Computed values

compound	space group	system	method	remark	result
Hf6CoSe2	P31m	-	hybrid DFT (HSE06)	-	density of states within about 0.4 eV of the Fermi level 0.436 states/eV per atom
HfRuNiZn	Pmmm	Co-for-Ni substitution (Co_Ni), 1 in 8	DFT (PBEsol)	-	density of states within about 0.4 eV of the Fermi level 0.306 states/eV per atom
Mg5NiZn4	P4/mmm	-	PET-OMat-S (machine-learned potential)	-	volume 17.1 Å³/atom
SrCuSn2	Cmcm	-	hybrid DFT (HSE06)	-	calculated band gap 0.00 eV
MnFe3PtPd	Pmm2	-	vdW-DF	-	net moment 2.13 μB/atom
Cd5ZnS2Te4	P3m1	neutral missing Te atom (v_Te) (site 3 of 4), 48-atom cell, from the pure elements	DFT (PBEsol)	-	defect formation energy 2.31 eV
Cd2Si2SbAs3	C2	-	DFT (r2SCAN)	-	transverse speed of sound in a polycrystal 2.494 km/s; elastic Debye temperature 281.3 K
Ir2Pt6GeSi7	Pm	neutral interstitial Pt (Pt_i), 32-atom cell, from the pure elements	optB86b-vdW	doubtful: it includes the strain energy of another functional's geometry	defect formation energy 2.30 eV
germanium selenide	R-3m	nanosheet, 4 layers	DFT (LDA)	-	cleavage energy 0.18 J/m2
Pt3AuZn4	P4/mmm	Fe-for-Pt substitution (Fe_Pt) (site 2 of 2), 1 in 12	r2SCAN+rVV10	-	density of states within about 0.4 eV of the Fermi level 0.272 states/eV per atom; spin polarisation near the Fermi level -12.78 %; net spin moment of the cell 2.351 μB; largest spin moment on one atom 2.735 μB
CaIrO3	Cmcm	S substituting for O (4-fold site), 1 in 18	hybrid DFT (HSE06)	-	substitution energy 2.98 eV
Fr2AsOF5	I4mm	(100) surface plane, 6.4 Å film	hybrid DFT (HSE06)	-	electron affinity 1.61 eV
TiSnS4	P21/c	(001) surface plane, 6.1 Å film	DFT (LDA)	doubtful: the cells may differ in a second way, such as a distortion that only some of them made, so their differences needn't come from the stated change	electron affinity 4.58 eV
Mg3Sc9O2	P-3m1	Ca substituting for Mg (site 2 of 2), 1 in 6	hybrid DFT (HSE06)	-	density of states within about 0.4 eV of the Fermi level 0.717 states/eV per atom
6H-zinc sulfide	-	Sb-for-S substitution (Sb_S) (site 1 of 3), 1 in 24	DFT (r2SCAN)	doubtful: the moment doesn't fit the electron count, so bands are partly filled on this k-mesh	net spin moment of the cell 0.778 μB; largest spin moment on one atom 0.209 μB
Sc3O	P6322	(11-20) surface plane, 5.6 Å film	DFT (r2SCAN)	-	mean distance to the nearest neighbour 2.133 Å; distance between the film's outermost nuclei 4.421 Å; shortest distance between two atoms 2.043 Å
cubic Laves phase ZrCo2	-	-	hybrid DFT (HSE06)	-	density of states within about 0.4 eV of the Fermi level 0.821 states/eV per atom
MgCuAs	-	(11-20) film, about 8 Å thick (on the ordered crystal's own axes), with Zn for the outermost Mg	hybrid DFT (HSE06)	-	calculated band gap 0.50 eV
Sc5GeSe5	C2/m	(100) surface plane, 5.7 Å film	DFT (r2SCAN)	-	surface energy 1.38 J/m2
ScZr4N	P-1	neutral H at an interstitial site (H_i), 36-atom cell	DFT (PBEsol)	-	density of states within about 0.4 eV of the Fermi level 0.931 states/eV per atom
Ti2Se3	R-3	Sn substituting for Ti (site 3 of 3), 6.25% Sn	DFT (r2SCAN)	-	density of states within about 0.4 eV of the Fermi level 0.632 states/eV per atom
Cr4N	Fdd2	-	OFR2	doubtful: it includes the strain energy of another functional's geometry	energy of formation -0.13 eV/atom
ScAgSe2	P212121	-	hybrid DFT (HSE06)	-	calculated band gap 1.73 eV
HfV2MoO10	Pmn21	Nb-for-vanadium substitution (Nb_V) (site 2 of 2), 1 in 4	DFT (r2SCAN)	-	substitution energy -0.61 eV
BaPt2GeBi	P21/m	(100) surface plane, 9.5 Å film	r2SCAN+SOC	doubtful: it includes the strain energy of another functional's geometry	surface energy 0.59 J/m2
NiFe	P4/nmm	(100) surface plane, 4.9 Å film	vdW-DF-cx	-	calculated band gap 0.00 eV
Cd2Hg2SeTe3	Pmm2	Bi-for-Te substitution (Bi_Te) (site 1 of 2), 1 in 12	DFT (PBEsol)	doubtful	substitution energy 1.41 eV
LaBiO2IBr	Imm2	-	TASK	-	mean electron mass 0.35 m_e
Y3PtIn5	P-62m	(10-10) surface plane, 12.8 Å film	hybrid DFT (HSE06)	-	density of states within about 0.2 eV of the Fermi level 0.393 states/eV per atom
MgS2	R-3m	(11-20) surface plane, 7.9 Å film	DFT (r2SCAN)	-	mean distance to the nearest neighbour 2.225 Å; distance between the film's outermost nuclei 6.093 Å; shortest distance between two atoms 2.073 Å
Ga7P2As3Sb2	R3m	N-for-P substitution (N_P) (site 1 of 2), 12.5% N	DFT (r2SCAN)	-	calculated gap between filled and empty levels 0.000 eV
Na2BaSiSe4	I-42m	-	AM05	-	hole mass (harmonic mean over directions) 1.012 m_e